hybrid DFT (HSE06) gives a neutral vacancy on the Cl sublattice (V_{Cl}) in Sr2ScO3Cl (space group P4/nmm, no. 129) (28-atom cell, from the pure elements) (remark: doubtful: it includes the strain energy of another functional's geometry) a ΔEf of 4.54 eV.
SG4 predicts that a neutral In-on-Y antisite (In_{Y}) (next to 2 In, 3 Te and 10 Y) in Y10In3Te3 (space group P-62m, no. 189) (32-atom cell, from the pure elements) (remark: doubtful: it includes the strain energy of another functional's geometry) has a ΔEf of 1.13 eV.
PET-OMAD-S (machine-learned potential) predicts that a neutral Ta-on-W antisite (Ta_{W}) (site 2 of 2) in Ti2TaW3N6 (space group Pmm2, no. 25) (24-atom cell, from the pure elements) has a ΔEf of -1.69 eV.
mBEEF gives a neutral Zn-on-Cd antisite (Zn_{Cd}) in CdSnZnO3 (space group P21/m, no. 11) (24-atom cell, from the pure elements) (remark: doubtful: it includes the strain energy of another functional's geometry) a ΔEf of -0.01 eV.
SevenNet-0 (machine-learned potential) predicts that a neutral vacancy on the Ga sublattice (V_{Ga}) (site 3 of 4) in Ga4B3As7 (space group Cm, no. 8) (42-atom cell, from the pure elements) has a ΔEf of 0.79 eV.
DFT (r2SCAN) gives a neutral As vacancy (site 1 of 3) in GaAl5P3As3 (space group Pmm2) (24-atom cell, from the pure elements) (remark: doubtful: it includes the strain energy of another functional's geometry) a ΔEf of 4.44 eV.
DFT (LDA) predicts that neutral O at an interstitial site (O_{i}) in Ga4Al3As7 (space group C2, no. 5) (28-atom cell, from the pure elements) (remark: doubtful: it includes the strain energy of another functional's geometry) has a ΔEf of -2.07 eV.
r2SCAN+D3(BJ) predicts that a neutral Te-on-Au antisite in AuInTe2 (space group Pbcn) (32-atom cell, from the pure elements) (remark: doubtful) has a ΔEf of 0.59 eV.